First-principles data

r2SCAN ΔSCF on r2SCAN+rVV10 geometries gives an N atom (bonded to 2 C and Hf, and to Si of the surface) of intact adsorbed Hf(NEtMe)4 on F-terminated α-cristobalite SiO2(101) (4.9 F/nm²) (adsorbed at an areal density of 0.61/nm²) (remark: its lab check passed, but had no case like this) a binding energy E_b of the nitrogen 1s level with respect to the vacuum level of the surface without adsorbates (calibrated to one measured line) of 405.00 eV.
r2SCAN ΔSCF on r2SCAN+rVV10 geometries gives an N atom (bonded to 2 C and Si, and to Ti of the surface; one of 2 alike) of intact adsorbed SiH(NMe2)3 on pristine (101) facet of anatase TiO2 (adsorbed at an areal density of 0.86/nm²) (remark: its lab check passed, but had no case like this; at best metastable, as a reacted form is lower) a binding energy E_b of the nitrogen 1s level with respect to the vacuum level of the surface without adsorbates (calibrated to one measured line) of 404.60 eV.
r2SCAN ΔSCF on r2SCAN+rVV10 geometries predicts that a surface N atom (bonded to 3 Al, and to Al of the adsorbate; level with the adsorbate-free surface's top heavy atom; one of 2 alike) beside reacted AlEt3 (split into C4H10Al (on Al and N) and C2H5 (on Al)) on bare AlN(10-10) (coverage 1.08 per nm²) (remark: its lab check passed, but had no case like this; other products may be lower) has a binding energy E_b of the nitrogen 1s level with respect to the vacuum level of the surface without adsorbates (calibrated to one measured line) of 401.05 eV, a N 1s chemical shift referenced to the substrate's own N 1s line of -0.06 eV, a N 1s BE shift from the substrate line (initial-state part only) of -0.18 eV and a screening component of the substrate-referenced nitrogen 1s binding-energy shift of 0.12 eV.
PBEsol ΔSCF on r2SCAN+rVV10 geometries predicts that an N atom (in C8H21N2Si; bonded to H, C and Si, and to Si of the surface) of reacted SiH2(NHtBu)2 (split into C8H21N2Si (on Si) and H (on Si)) on clean (100) surface of silicon with p(2×2) ordering of buckled dimers (adsorbed at an areal density of 0.42/nm²) (remark: its lab check passed, but had no case like this; other products may be lower) has a binding energy E_b of the nitrogen 1s level with respect to the vacuum level of the surface without adsorbates (calibrated to one measured line) of 404.68 eV.